{"formula": "Ba4Lu3HO7I2", "sg": "#4", "xc": "DFT (r2SCAN)", "energy above the convex hull of competing phases [meV per atom]": 40}